{"formula": "Ru₂PtAl₃ (101)", "sg": "P4/mmm, tetragonal", "case": "slab thickness = 5.7 Å", "xc": "DFT (PBEsol)", "remark": "doubtful", "density of states within about 0.2 eV of the Fermi level [states/eV per atom]": 0.707}
{"formula": "TaW4Mo4", "sg": "I4/mmm", "case": "(100) surface, 14.2 Å film", "xc": "DFT (PBEsol)", "density of states within about 0.2 eV of the Fermi level [states/eV per atom]": 0.911}
{"formula": "Lu₂BiO₂", "case": "(101)-oriented film, about 7 Å thick, orientation given in the ordered crystal's axes, with scandium in place of the outermost lutetium", "xc": "r2SCAN meta-GGA", "density of states within about 0.2 eV of the Fermi level [states/eV per atom]": 0.212}
{"formula": "VMo₄ (0001)", "sg": "R3̄m, rhombohedral", "case": "slab thickness = 13.4 Å", "xc": "r2SCAN meta-GGA", "density of states within about 0.2 eV of the Fermi level [states/eV per atom]": 0.820}
{"formula": "NbPt3Al2", "sg": "P4/mmm", "case": "(110) surface, 8.0 Å film", "xc": "r2SCAN+SOC", "density of states within about 0.2 eV of the Fermi level [states/eV per atom]": 0.555}
{"formula": "MgIn₃Sn₂", "case": "(010)-oriented film, slab thickness of about 14 Å, surface indexed in the ordered cell", "xc": "TM", "remark": "doubtful", "density of states within about 0.2 eV of the Fermi level [states/eV per atom]": 0.501}
{"formula": "purple plague (AuAl₂)", "sg": "Fm3̄m, cubic", "case": "(311) face, slab thickness = 9.1 Å", "xc": "r2SCAN+SOC", "density of states within about 0.2 eV of the Fermi level [states/eV per atom]": 0.441}
{"formula": "Ti₃TaMn₂", "sg": "P4/mmm, tetragonal", "xc": "HSE06 hybrid DFT", "density of states within about 0.2 eV of the Fermi level [states/eV per atom]": 0.561}
{"formula": "ErCoSi₂", "sg": "Cmcm, orthorhombic", "xc": "HISS", "density of states within about 0.2 eV of the Fermi level [states/eV per atom]": 0.319, "spin polarisation near the Fermi level [%]": -3.64, "largest spin moment on one atom [μB]": 3.025}
{"formula": "Zn₃Al", "sg": "R3̄m, rhombohedral", "xc": "r2SCAN meta-GGA", "density of states within about 0.2 eV of the Fermi level [states/eV per atom]": 0.285, "mean Fermi velocity [10⁵ m/s]": 11.34}
{"formula": "Pd2Ag7", "sg": "P-31m", "case": "(10-10) surface, 17.0 Å film", "xc": "GAM", "density of states within about 0.2 eV of the Fermi level [states/eV per atom]": 0.304}
{"formula": "WAg", "sg": "Cmme, orthorhombic", "xc": "r2SCAN+SOC", "density of states within about 0.2 eV of the Fermi level [states/eV per atom]": 0.427, "mean Fermi velocity [10⁵ m/s]": 5.588}
{"formula": "Ta6W5Mo", "sg": "Immm", "case": "(010) surface, 6.8 Å film", "xc": "HSE06 hybrid DFT", "density of states within about 0.2 eV of the Fermi level [states/eV per atom]": 0.725}
{"formula": "Y₂Cr₂C₃ (010)", "sg": "C2/m, monoclinic", "case": "slab thickness = 6.7 Å", "xc": "rMS-RPBEl", "density of states within about 0.2 eV of the Fermi level [states/eV per atom]": 0.580}
{"formula": "ordered Ba₀.₅Ca₀.₅Au (110)", "sg": "P4/mmm, tetragonal", "case": "slab thickness = 10.6 Å", "xc": "HSE06 hybrid DFT", "remark": "doubtful", "density of states within about 0.2 eV of the Fermi level [states/eV per atom]": 0.552}
{"formula": "Sc₂Zn₂Al", "sg": "P4/mbm, tetragonal", "xc": "r2SCAN meta-GGA", "remark": "doubtful", "density of states within about 0.2 eV of the Fermi level [states/eV per atom]": 0.573}
{"formula": "Au4CuGa", "sg": "Cmmm", "xc": "vdW-DF-C09", "density of states within about 0.2 eV of the Fermi level [states/eV per atom]": 0.295}
{"formula": "URuB₄ (010)", "sg": "Cmmm, orthorhombic", "case": "slab thickness = 9.3 Å", "xc": "r2SCAN meta-GGA", "density of states within about 0.2 eV of the Fermi level [states/eV per atom]": 0.933}
{"formula": "NbMo2", "sg": "I4/mmm", "case": "(001) surface, 14.3 Å film", "xc": "optPBE-vdW", "density of states within about 0.2 eV of the Fermi level [states/eV per atom]": 1.185}
{"formula": "SnGe3", "sg": "P2/m", "xc": "DFT (PBEsol)", "density of states within about 0.2 eV of the Fermi level [states/eV per atom]": 0.071}
{"formula": "FeRh2Sn", "sg": "I4/mmm", "case": "(100) surface, 4.1 Å film", "xc": "HSE06 hybrid DFT", "density of states within about 0.2 eV of the Fermi level [states/eV per atom]": 0.503, "spin polarisation near the Fermi level [%]": -20.16, "largest spin moment on one atom [μB]": 3.698}
{"formula": "LaNi₂SnP (100)", "sg": "P4/nmm, tetragonal", "case": "slab thickness = 8.5 Å", "xc": "HSEsol", "density of states within about 0.2 eV of the Fermi level [states/eV per atom]": 0.510}
{"formula": "Ti₄PtZn", "sg": "P4/mmm, tetragonal", "xc": "DFT-LDA", "density of states within about 0.2 eV of the Fermi level [states/eV per atom]": 0.755}
{"formula": "MgRh2", "sg": "P63/mmc", "case": "(10-10) surface, 13.2 Å film", "xc": "r2SCAN+rVV10", "density of states within about 0.2 eV of the Fermi level [states/eV per atom]": 0.769}
{"formula": "TaMo₂", "sg": "P4/mmm, tetragonal", "xc": "DFT (PBEsol)", "density of states within about 0.2 eV of the Fermi level [states/eV per atom]": 0.469, "shear modulus (Hill average) [GPa]": 107.9, "Young's modulus (Hill average) [GPa]": 284.2, "elastic constant C11 [GPa]": 446.8, "elastic constant C12 [GPa]": 163.3, "elastic constant C13 [GPa]": 165.3}
{"formula": "Sc₂SbTe", "sg": "R3̄m, rhombohedral", "xc": "DFT (PBEsol)", "density of states within about 0.2 eV of the Fermi level [states/eV per atom]": 0.507, "mean Fermi velocity [10⁵ m/s]": 5.007, "shear modulus (Hill average) [GPa]": 38.62, "Young's modulus (Hill average) [GPa]": 97.82, "elastic constant C11 [GPa]": 119.2, "elastic constant C12 [GPa]": 37.83}
{"formula": "In₄SnTe₅ (100)", "sg": "I4/mmm, tetragonal", "case": "slab thickness = 6.6 Å", "xc": "DFT (PBEsol)", "density of states within about 0.2 eV of the Fermi level [states/eV per atom]": 0.520}
{"formula": "Cu₂Ni₃Ge₂", "sg": "R3̄m, rhombohedral", "xc": "optPBE-vdW", "density of states within about 0.2 eV of the Fermi level [states/eV per atom]": 0.458}
{"formula": "MoPtNi2", "sg": "I4/mmm", "case": "(100) surface, 5.6 Å film", "xc": "DFT-LDA", "density of states within about 0.2 eV of the Fermi level [states/eV per atom]": 1.169}
{"formula": "ThCr2Si2-type SrRh₂As₂", "xc": "r2SCAN meta-GGA", "density of states within about 0.2 eV of the Fermi level [states/eV per atom]": 0.654}
{"formula": "Ca₂AuGa", "sg": "P4/mmm, tetragonal", "xc": "r2SCAN meta-GGA", "density of states within about 0.2 eV of the Fermi level [states/eV per atom]": 0.530, "shear modulus (Hill average) [GPa]": 24.30, "Young's modulus (Hill average) [GPa]": 62.32, "elastic constant C11 [GPa]": 72.33, "elastic constant C12 [GPa]": 34.33, "elastic constant C13 [GPa]": 39.46}
{"formula": "HfRhNiZn (100)", "sg": "I4̄m2, tetragonal", "case": "slab thickness = 10.1 Å", "xc": "AM05", "density of states within about 0.2 eV of the Fermi level [states/eV per atom]": 0.566}